Simulation summary

Crystal; Symmetry; Case; Functional; Remark; Result
ordered Hf0.5Zr0.5O2; Pc, monoclinic; complex of N at the O position and N at the O position (N_{O}–N_{O}), ordered alloy, lowest-energy configuration for each charge state; DFT-r2SCAN; "the spin is unsure; not checked against measurements"; "lowest principal value of the defect elastic dipole, q = +2, Fermi energy at the valence-band maximum (expansion positive) 5.8 eV; median eigenvalue of P_ij for q = +2 and E_F = E_v (positive = lattice expansion) 9.5 eV; P_max(q = +2, E_F = E_VBM), largest eigenvalue of the elastic dipole tensor (positive = expansion) 16.2 eV"
theta-alumina; -; Pd interstitial defect (Pd_{i}), ground-state configuration along the migration path; DFT-r2SCAN; not checked against measurements; "lowest eigenvalue of the elastic dipole tensor in charge state 0 (positive for lattice expansion) 14.7 eV; intermediate eigenvalue of the elastic dipole tensor in charge state 0 (positive for lattice expansion) 25.6 eV; largest principal value of the elastic dipole tensor in charge state 0 (positive for lattice expansion) 26.7 eV"